compound, space group, case, theory, remark, result
BaCa2Ti2O7, "I4/mmm, No. 139", "Vac_O, 4e (0, 0, 0.3), under optimal growth conditions for forming this defect", r2SCAN with HSE06 band edges, "further charges may be stable; The perfect crystal gains by a distortion that a defect or a carrier set off in another calculation, so it is probably unstable at 0 K, and these numbers are for the undistorted form", formation energy at the VBM for charge state +2 -6.48 eV; formation energy at the VBM for charge state +1 -3.23 eV; formation energy at the VBM for charge state 0 0.02 eV
antifluorite Na2Se, "Fm-3m, No. 225", "vanadium-for-Na substitution, at the allowed chemical potentials that minimize its formation energy", r2SCAN+rVV10 with HSE06 band edges, -, formation energy at the VBM for charge state +3 -1.19 eV; formation energy at the VBM for charge state +2 -1.69 eV; formation energy at the VBM for charge state +1 -0.57 eV; formation energy at the VBM for charge state 0 2.24 eV
Rb2Hg2SnTe4, "C2/m, No. 12", "La_Hg, at the allowed chemical potentials that minimize its formation energy", r2SCAN+rVV10 with HSE06 band edges, -, formation energy at the VBM for charge state +1 0.38 eV; formation energy at the VBM for charge state 0 1.12 eV
cubic SnO2, "Pa-3, No. 205", "F_O, at the allowed chemical potentials that minimize its formation energy", r2SCAN with HSE06 band edges, -, formation energy at the VBM for charge state +1 -2.63 eV; formation energy at the VBM for charge state 0 -0.07 eV
β-BaHf(PO4)2, -, "Vac_O, 2d (1/3, 2/3, z) with z = 0.06, growth limit where the defect's ΔH_f is lowest", r2SCAN with HSE06 band edges, "further charges may be stable; The perfect crystal gains by a distortion that a defect or a carrier set off in another calculation, so it is probably unstable at 0 K, and these numbers are for the undistorted form; From another starting structure this defect rearranged the whole cell, so a lower form exists, its energies are upper limits, and its levels may be wrong", formation energy at the VBM for charge state +2 -3.98 eV; formation energy at the VBM for charge state +1 -1.87 eV; formation energy at the VBM for charge state 0 0.89 eV
La3BeAlS7, P63, "Be vacancy, in the growth that favours it most", r2SCAN with HSE06 band edges, further charges may be stable, formation energy at the VBM for charge state +4 -0.65 eV; formation energy at the VBM for charge state +3 0.28 eV; formation energy at the VBM for charge state +2 0.43 eV; formation energy at the VBM for charge state +1 1.55 eV; formation energy at the VBM for charge state 0 2.12 eV; formation energy at the VBM for charge state -2 4.44 eV
La2Ti2O5S2, I4/mmm, "S vacancy, in the growth that favours it most", r2SCAN with HSE06 band edges, "further charges may be stable; By its imaginary polar vibration the perfect crystal would distort at 0 K, and these numbers are for the undistorted form", formation energy at the VBM for charge state +2 -2.09 eV; formation energy at the VBM for charge state +1 -0.02 eV; formation energy at the VBM for charge state 0 2.05 eV
Ga2TeS2, "I4_1md, No. 109", "F_S, at the allowed chemical potentials that minimize its formation energy", r2SCAN+rVV10 with HSE06 band edges, -, formation energy at the VBM for charge state +1 0.08 eV; formation energy at the VBM for charge state 0 1.95 eV; formation energy at the VBM for charge state -1 3.11 eV; formation energy at the VBM for charge state -2 6.21 eV; formation energy at the VBM for charge state -3 9.25 eV